We ran DFT (r2SCAN) on the (011) face of MnGa<sub>2</sub>F<sub>6</sub> (manganese gallium fluoride) in Pnma and found that its surface energy per unit area is 0.37 J/m².
We ran DFT (PBEsol) on the (121) face of Ni<sub>3</sub>B (nickel boride) in Pnma (no spin) and found that its surface energy per unit area is 2.76 J/m².
We ran DFT (r2SCAN) on the (001) face of Bi<sub>3</sub>Ta<sub>12</sub>O<sub>32</sub>(AsO<sub>4</sub>) in Cm and found that its surface energy per unit area is 0.85 J/m².
When the (101) face of Ni<sub>3</sub>IrSi<sub>4</sub> (nickel iridium silicide) in Pm (no spin) is calculated with DFT (r2SCAN), the surface energy per unit area is 2.06 J/m².
We ran DFT (r2SCAN) on the (111) surface of TiPtZn2 in F-43m and found that its surface energy per unit area is 1.68 J/m².
We ran DFT (r2SCAN) on the (010) face of Sr<sub>3</sub>Pb<sub>2</sub>MgO<sub>8</sub> (strontium lead magnesium oxide) in Pm and found that its surface energy per unit area is 1.09 J/m².
When the (100) face of intermetallic SrRhPtSn<sub>2</sub> in P4/nmm is calculated with DFT (r2SCAN), the surface energy per unit area is 0.99 J/m².
We ran DFT (r2SCAN) on the (001) surface of Y5AuTe4 in I4/m and found that its surface energy per unit area is 0.55 J/m².
When the (100) surface of Ca7Zr8Sb(BO3)16 in P-1 is calculated with DFT (r2SCAN) (remark: may be polar), the surface energy per unit area is 0.71 J/m².
We ran r²SCAN+rVV10 on the (110) face of Nb<sub>3</sub>Zn<sub>3</sub>N (niobium zinc nitride) in Fd-3m and found that its surface energy per unit area is 2.57 J/m².
We ran DFT (r2SCAN) on the (1-11) surface of Ag16Ge7RuO24 in P1 and found that its surface energy per unit area is 0.69 J/m².
We ran DFT (r2SCAN) on the (01-12) face of Ba<sub>15</sub>PbZr<sub>12</sub>Ti<sub>4</sub>O<sub>48</sub> in R3m and found that its surface energy per unit area is 1.09 J/m².
We ran DFT (r2SCAN) on the (101) face of TaNiGe (tantalum nickel germanide) in Pnma (no spin) and found that its surface energy per unit area is 2.31 J/m².
We ran DFT (r2SCAN) on the (112) face of intermetallic Mg<sub>2</sub>WPd<sub>9</sub> in P4/mmm and found that its surface energy per unit area is 1.74 J/m².
When the (021) face of Ag<sub>16</sub>BiIn<sub>15</sub>Se<sub>16</sub>S<sub>16</sub> in C2 is calculated with DFT (r2SCAN), the surface energy per unit area is 0.39 J/m².
We ran DFT (r2SCAN) on the (001) surface of Ta5Au in Cmmm and found that its surface energy per unit area is 2.47 J/m².
We ran DFT (r2SCAN) on the (111) face of Bi<sub>2</sub>NiO<sub>6</sub> (bismuth nickel oxide) in P4<sub>2</sub>/mnm and found that its surface energy per unit area is 0.96 J/m².
When the (111) face of Nb<sub>4</sub>CoSi (niobium cobalt silicide) in P4/mcc (no spin) is calculated with DFT (r2SCAN), the surface energy per unit area is 2.69 J/m².
We ran DFT (r2SCAN) on the (111) face of Ni<sub>2</sub>Te<sub>3</sub>O<sub>8</sub> in C2/c and found that its surface energy per unit area is 0.45 J/m².
We ran DFT (r2SCAN) on the (11-21) face of YbAgGe (ytterbium silver germanide) in P-62m and found that its surface energy per unit area is 1.08 J/m².
When the (111) face of monoclinic Sr<sub>2</sub>ZnWO<sub>6</sub> is calculated with DFT (r2SCAN), the surface energy per unit area is 1.10 J/m².
When the (130) face of Bi<sub>3</sub>InO<sub>7</sub> (bismuth indium oxide) in C222<sub>1</sub> is calculated with DFT (r2SCAN), the surface energy per unit area is 0.46 J/m².
We ran DFT (r2SCAN) on the (112) face of intermetallic ScNbNi<sub>2</sub>Sn<sub>2</sub> in I-42d (no spin) and found that its surface energy per unit area is 1.84 J/m².
When the (101) face of TlAg<sub>16</sub>Ga<sub>7</sub>B<sub>8</sub>Se<sub>32</sub> in I-4 is calculated with DFT (r2SCAN), the surface energy per unit area is 0.37 J/m².